| Compound | Symmetry | System | Theory | Remark | Result |
|---|---|---|---|---|---|
| unsupported ultrathin film of rutile-phase TiO2 (P42/mnm) consisting of 10 cation planes parallel to (001) | - | clean film held at +2% biaxial lattice strain | r2SCAN+rVV10 | the same calculation in HSE06 missed its lab check; the k-mesh can miss a band edge | bulk-referenced IP of the surface with the higher vacuum energy 5.94 eV; ionization energy (IE) from the bulk VBM to the lower of the two faces' vacuum levels 5.90 eV |
| Pd–Ir pair (neutral atoms, isolated) | - | lowest-energy electronic solution found | scalar-relativistic r2SCAN | - | highest occupied molecular orbital energy at a separation of 1.5 Å -4.59 eV; highest occupied molecular orbital energy at a separation of 1.6 Å -4.56 eV; highest occupied molecular orbital energy at a separation of 1.8 Å -4.55 eV; highest occupied molecular orbital energy at a separation of 2 Å -4.22 eV; highest occupied molecular orbital energy at a separation of 2.2 Å -4.51 eV |
| β-Si3N4(0001) with 6.0 NH2 and 6.0 NH per nm² | - | N atom (in F5H5HfN3W; bonded to W and Hf; accepting an H bond from N) of the adsorbed product of the step Hf-N-H* + WF6 → Hf-N-WF5* + HF (earlier: HfCl4 binds at N-H and loses Cl as HCl, then NH3 replaces the grafted group's Cl with NH2, releasing HCl (three times)), coverage 0.67 per nm² | PBEsol ΔSCF on r2SCAN+rVV10 geometries | not checked against measurements; the product may have lower forms | nitrogen 1s core-electron binding energy shift (ΔCEBE) from N bonded to 3 H in gaseous NH3 -4.93 eV |
| one N2 molecule on free-standing graphene with a divacancy whose 4 rim atoms are replaced by O | - | in its physisorption well | r2SCAN+rVV10 | - | N-N bond length in the molecule 1.099 Å; displacement of the most displaced sheet atom 0.03 Å; total magnetic moment μ_tot (spin contribution) 0.00 μ_B |
| Cl–Si(100)(2×1) with one Si–Cl bond per dimer atom | - | O atom (bonded to Ru; one of 2 alike) of intact adsorbed RuO4, surface concentration Γ = 0.85 nm⁻² | PBEsol ΔSCF on r2SCAN+rVV10 geometries | its lab check passed, but had no case like this; at best metastable, as a reacted form is lower; a bond of the surface opens; less sure, as electrons probably drifted into a level that the hole pulls down | oxygen 1s ionisation energy referred to the adsorbate-free surface's vacuum level after calibration against a single measured line 536.54 eV |
| amorphous InGaZnO4 | - | O atom (bonded to 2 In and 2 Zn; 3.53 Å from the defect) at interstitial H (charge -1; as a hydroxyl; nearest metals Ga at 2.5 Å, In at 2.7 Å, In at 2.9 Å, In at 2.9 Å and Zn at 3.0 Å) | LAK on r2SCAN geometries | such values missed their lab check; a learned potential made the glass; it may ionize in a larger cell; metals trap two of the electrons, and in HSE06 such forms are almost never as stable as charge +1; includes a lasting rearrangement of the glass | ¹⁷O quadrupole coupling constant (C_Q) 1.85 MHz |
| pristine Ru(0001) | - | tricarbonyl(trimethylenemethane)ruthenium adsorbed on a full inhibitor layer of aniline (bound by aniline → C6H6N* + ½ H2; 1.9 per nm²), less one molecule per cell,, 1.57 nm² of surface per supercell | transition-state theory on rev-vdW-DF2//r2SCAN+rVV10 | not checked against measurements; with estimated vibrations | activation energy for molecular desorption from the Arrhenius equation at 250 °C 3.41 eV; lg(k_des/s⁻¹), molecular desorption, T = 150 °C -22.5; lg(k_des/s⁻¹), molecular desorption, T = 250 °C -14.7; lg(k_des/s⁻¹), molecular desorption, T = 350 °C -9.4 |
| gas-phase dissociative ionization e⁻ + HfCp2F → HfCp2⁺ + F + 2 e⁻ | - | - | B2GP-PLYP-D3(BJ)//ωB97X-D3(BJ) | not checked against measurements | 0 K thermochemical limit for the reaction 12.14 eV |
| amorphous In-Ga-Zn oxide (In:Ga:Zn = 1:1:4) | - | Zn atom (bonded to 4 O; 3.45 Å from the defect) at an O vacancy (charge 0; the missing O was bonded to 1 In, 1 Ga and 1 Zn; nearest metals In at 1.1 Å, Zn at 1.8 Å, Ga at 2.9 Å, Zn at 3.1 Å and Zn at 3.3 Å) | HSE06 on r2SCAN geometries | such values missed their lab check; a learned potential made the glass | C_Q(⁶⁷Zn) 26.3 MHz |
| bare Mo(110) | - | reaction Mo(CO)6 → Mo(CO)5* + CO* at a full inhibitor layer of 1,2,4-triazole (bound by triazole → C2H3N3*; 2.6 per nm²), 1.54 nm² cell | optB88-vdW//r2SCAN+rVV10 | not checked against measurements; other bonds change too; the inhibitors move aside, over an unknown barrier | final-state energy with products adsorbed, relative to reactants at infinite separation -1.66 eV |
| wurtzite AlN | P63mc | S on N's site, charge +1 | r²SCAN | - | minimum principal value of the onsite force-constant tensor Φii of the sulfur atom 17.8 eV/Å²; middle eigenvalue of the on-site force-constant matrix of S 19.3 eV/Å²; S self-force constant along the stiffest principal axis 19.3 eV/Å² |
| MoSi2 | I4/mmm, no. 139 | substitutional magnesium on the silicon site | RPBE + defect scattering theory | not checked against measurements; only the initial slope, as a whole at.% may add far less; may not be converged with the cell's size | average residual resistivity per at.% over crystal directions, dilute limit 48.2 μΩ cm per at.% |